Q: What does AM05 give for a (112̄0) slab of ordered Ga₀.₅Al₀.₅As₀.₅Sb₀.₅ (space group R3m) (4.2 Å thick)?
A: The ionization potential is 5.1 eV.

Q: What does DFT (PBEsol) give for a (110) slab of beta-Mg₂P₂O₇ (10.0 Å thick)?
A: The ionization potential is 7.4 eV.

Q: What does PBEsol+D3 give for a (112̄0) slab of wurtzite GaSb (4.3 Å thick)?
A: The ionization potential is 5.0 eV.
In experiments on GaSb (F-43m), the ionisation energy is 4.91 eV.

Q: What does rev-vdW-DF2 give for a sheet of ordered WSe₀.₅Te₁.₅ (space group C2/m) (2 layers thick)?
A: The ionization potential is 4.7 eV.

Q: What does DFT (PBE) give for a (112̄0) slab of GaAlNP (space group R3m) (7.1 Å thick)?
A: The ionization potential is 5.4 eV.

Task: estimate the HSE06 hybrid DFT result for the (11-20) surface of InGaP2 (space group P3m1) (8.1 Å film).
Answer: ionization potential 5.8 eV

Q: What does r²SCAN+D4 give for a (112̄0) slab of ordered Hg₀.₅Zn₀.₅S₀.₅Se₀.₅ (space group P3m1) (6.1 Å thick)?
A: The ionization potential is 6.0 eV.

Q: What does HSE06@PBE give for a (101̄0) slab of CsTlI₂ (space group P3̄m1) (4.5 Å thick)?
A: The ionization potential is 5.9 eV.

Task: estimate the DFT-LDA result for a (112̄0) slab of LN-type ZnSnO₃ (5.4 Å thick).
Answer: ionization potential 6.9 eV

Q: What does PBE0@PBE give for a sheet of ZrPI (remark: doubtful)?
A: The ionization potential is 7.2 eV.

Task: estimate the PBE+D3(BJ) result for a sheet of ordered In₀.₅Ga₀.₅Se (space group R3m) (2 layers thick) (remark: doubtful).
Answer: ionization potential 5.7 eV

Q: What does DFT (PBE) give for a (100) slab of beta-Ga₂O₃ (6.1 Å thick)?
A: The ionization potential is 7.1 eV.

Q: What does DFT (PBE) give for a (010) slab of monoclinic HfO₂ (space group P2₁/c) (7.8 Å thick)?
A: The ionization potential is 3.7 eV.

Q: What does DFT (PBEsol) give for a (112̄0) slab of ordered Cd₀.₄Zn₀.₆S₀.₆Se₀.₄ (space group R3m) (8.0 Å thick)?
A: The ionization potential is 6.0 eV.

Q: What does PBE0@PBE give for the (11-20) surface of Li2TaNbO6 (space group R-3) (10.3 Å film)?
A: The ionization potential is 8.6 eV.

Q: What does DFT (PBEsol) give for a sheet of HfSn₃Se₆S₂?
A: The ionization potential is 6.1 eV.

Task: estimate the SCAN result for a sheet of Sn₂ZrPtS₈.
Answer: ionization potential 6.8 eV

Q: What does r2SCAN meta-GGA give for a (112̄0) slab of NbSi₂C₃ (space group P3m1) (6.3 Å thick)?
A: The ionization potential is 4.3 eV.

Q: What does HSE06@PBE give for a sheet of In₃Ga₃S₂Se₄ (space group Cm) (1 layer thick)?
A: The ionization potential is 6.3 eV.

Q: What does DFT (PBEsol) give for a (010) slab of BiSbTe₄ (space group C2/m) (9.2 Å thick)?
A: The ionization potential is 4.1 eV.

Q: What does HSEsol give for a sheet of BiSbSeTe2 (space group R3m) (3 layers) (remark: doubtful)?
A: The ionization potential is 5.0 eV.

Q: What does DFT (PBE) give for a (100) slab of Li₄AgCl₅ (space group I4/mmm) (5.6 Å thick)?
A: The ionization potential is 4.8 eV.

Task: estimate the PW91 result for the (100) surface of SiGeO4 (space group Cmmm) (6.1 Å film).
Answer: ionization potential 8.2 eV

Q: What does WC give for a (112̄0) slab of YAlO₃ (space group R3̄c) (10.6 Å thick)?
A: The ionization potential is 6.4 eV.